Calculations on YInAlN3 [I4mm] with PBE yield a computed smallest valence-to-conduction band gap at the same k-point of 1.089 eV.

Calculations on tetragonal zirconium oxide sulfide [P4/nmm] (-1% (001) biaxial strain) with PBE yield an a of 3.575 Å, a c of 6.443 Å, a crystallographic density D<sub>x</sub> of 5.618 g/cm³, an average nearest-neighbour interatomic distance of 2.384 Å, a minimum first-shell coordination distance d<sub>min</sub> of O of 2.191 Å and a d<sub>max</sub> from O to its first coordination shell of 2.191 Å. As measured, unstrained ZrOS (cubic, P213) has a density of 4.87 g/cm³.

With PET-OMat-S (machine-learned potential), we obtain for TiW2CN2 [P-6m2] a heat of formation of -0.81 eV per atom.

With LDA, we obtain for ScAlO<sub>3</sub> (scandium orthoaluminate) [Cm] (-2.4% axial strain along [100] at fixed cross-section) a computed band-gap energy of 3.04 eV.

With PET-OMAD-S (machine-learned potential), we obtain for Si<sub>3</sub>GeSn<sub>2</sub> [Imm2] (+1.5% (001) biaxial strain) a volume of 25.2 A^3/atom.

With PET-OMAD-S+D3(BJ) (machine-learned potential), we obtain for ordered InTe<sub>0.5</sub>Se<sub>0.5</sub> [R3m] a volume of 29.9 A^3/atom.

With HSE06@PBE, we obtain for ordered K<sub>0.5</sub>Na<sub>0.5</sub>HS [Pm] (-1% (001) biaxial strain) a computed band-gap energy of 3.91 eV.

With PET-OMat-S (machine-learned potential), we obtain for w-indium mononitride ((10-10) in-plane biaxial strain of -3%, no out-of-plane cell relaxation) a wavenumber of the lowest-lying optical phonon at the Brillouin zone centre (negative if imaginary) of 84.52 1/cm.